First-principles data

[HSE06] beta-silicon nitride [#176], nitrogen self-interstitial, charge +2, spin 1/2, about Cs symmetry, nucleus: Si with 4 N at 1.68 to 1.94 Å, 2.48 Å from the atom with the most spin: net spin on the atom (in its Voronoi cell) = 0.031 electrons, net s spin on the atom (in its PAW sphere) = 0.005 electrons, net p spin on the atom (in its PAW sphere) = 0.019 electrons, net d spin on the atom (in its PAW sphere) = 0.006 electrons
[HSE06] diamond cubic silicon, osmium interstitial, charge +1, spin 1/2, about D2d symmetry, nucleus: Si with 4 Si at 2.36 to 2.40 Å and 1 Os at 2.71 Å, 2.71 Å from the atom with the most spin, mean of 4 alike (remark: sensitive to the k-mesh): net spin on the atom (in its Voronoi cell) = -0.001 electrons, net s spin on the atom (in its PAW sphere) = -0.001 electrons, net p spin on the atom (in its PAW sphere) = -0.004 electrons, net d spin on the atom (in its PAW sphere) = 0.002 electrons
[r2SCAN on HSE06 geometries] C [Fd-3m], vacancy of C, charge +1, spin 1/2, about C2v symmetry, nucleus: C with 3 C at 1.48 to 1.50 Å, with the most spin, mean of 2 alike: net spin on the atom (in its Voronoi cell) = 0.517 electrons
[r2SCAN on HSE06 geometries] polar orthorhombic hafnium dioxide [#29], oxygen monovacancy, charge +1, spin 1/2, on the O site with 3 Hf at a mean 2.10 Å, about C1 symmetry, nucleus: Hf with 6 O at 2.01 to 2.22 Å, 3.95 Å from the atom with the most spin (remark: the electron may be partly the host's own): net spin on the atom (in its Voronoi cell) = 0.145 electrons
[PBEsol on HSE06 geometries] 4H-silicon carbide, tantalum interstitial, 4H polytype, charge 0, spin 1/2, about C3v symmetry, nucleus: Si with 4 C at 1.78 to 2.01 Å and 1 Ta at 2.25 Å, 2.25 Å from the atom with the most spin, mean of 3 alike: net spin on the atom (in its Voronoi cell) = 0.024 electrons
[HSE06] B4 zinc(II) oxide, chromium substituting for zinc, charge +2, spin 1, about C3v symmetry, nucleus: Cr with 4 O at 1.78 to 1.79 Å, part of the defect and with the most spin: net spin on the atom (in its Voronoi cell) = 1.889 electrons, net s spin on the atom (in its PAW sphere) = 0.018 electrons, net p spin on the atom (in its PAW sphere) = 0.005 electrons, net d spin on the atom (in its PAW sphere) = 1.882 electrons
[PBEsol on HSE06 geometries] sinoite (disilicon dinitride oxide), phosphorus substituting for silicon, charge 0, spin 1/2, about C1 symmetry, nucleus: Si with 1 O at 1.65 Å and 3 N at 1.72 to 1.73 Å, 3.02 Å from the atom with the most spin (remark: this charge is never the stable one): net spin on the atom (in its Voronoi cell) = 0.007 electrons
[HSE06] α-quartz SiO2 [P3221], F on O's site next to interstitial F, charge -1, spin 1/2, about C1 symmetry, nucleus: F with 1 Si at 1.67 Å, part of the defect, 2.8 Å from the atom with the most spin (remark: this charge is never the stable one): net spin on the atom (in its Voronoi cell) = 0.059 electrons, net s spin on the atom (in its PAW sphere) = 0.002 electrons, net p spin on the atom (in its PAW sphere) = 0.027 electrons
[DD-PBE0 on HSE06 geometries] monoclinic zirconium oxide [#14], chlorine substituting for oxygen, charge +2, spin 1/2, on the O site with 3 Zr at a mean 2.09 Å, about C1 symmetry, nucleus: Zr with 6 O at 2.02 to 2.33 Å and 1 Cl at 2.45 Å, 2.33 Å from the atom with the most spin (remark: this charge is never the stable one): net spin on the atom (in its Voronoi cell) = -0.004 electrons
[r2SCAN on HSE06 geometries] bixbyite indium sesquioxide, fluorine interstitial complexed with a fluorine interstitial, charge -1, spin 1/2, about C1 symmetry, nucleus: In with 6 O at 2.11 to 2.24 Å, 4.64 Å from the atom with the most spin: net spin on the atom (in its Voronoi cell) = 0.001 electrons
[HSE06] zinc-blende indium(III) phosphide [#216], phosphorus monovacancy, charge 0, spin 1/2, about D2d symmetry, nucleus: In with 4 P at 2.56 to 2.57 Å, 4.33 Å from the atom with the most spin, mean of 8 alike (remark: this charge is never the stable one; a mean over unlike nuclei or directions): net spin on the atom (in its Voronoi cell) = 0.009 electrons, net s spin on the atom (in its PAW sphere) = 0.003 electrons, net p spin on the atom (in its PAW sphere) = 0.006 electrons, net d spin on the atom (in its PAW sphere) = 0.002 electrons
[PBEsol on HSE06 geometries] zinc-blende Si₀.₅Ge₀.₅ [#216], silicon monovacancy, an ordered alloy, charge -1, spin 3/2, about Td symmetry, nucleus: Si with 4 Ge at 2.40 to 2.41 Å, 4.76 Å from the atom with the most spin, mean of 12 alike: net spin on the atom (in its Voronoi cell) = 0.002 electrons
[r2SCAN on HSE06 geometries] hexagonal gallium(III) nitride, nitrogen monovacancy complexed with iron substituting for gallium, charge +3, spin 5/2, about C3v symmetry, nucleus: Ga with 4 N at 1.93 to 1.97 Å, 3.29 Å from the atom with the most spin, mean of 6 alike: net spin on the atom (in its Voronoi cell) = 0.013 electrons
[HSE06] zinc-blende gallium(III) phosphide [#216], phosphorus–gallium divacancy, charge -1, spin 1/2, about Cs symmetry, nucleus: Ga with 3 P at 2.33 to 2.34 Å, with the most spin, mean of 2 alike (remark: this charge is never the stable one): net spin on the atom (in its Voronoi cell) = 0.250 electrons, net s spin on the atom (in its PAW sphere) = 0.018 electrons, net p spin on the atom (in its PAW sphere) = 0.109 electrons, net d spin on the atom (in its PAW sphere) = 0.002 electrons